Calculated properties

Zr2TiN2 [C2/m, no. 12], (100) face, 9.2-Å-thick slab / DFT-LDA / electron work function 3.2 eV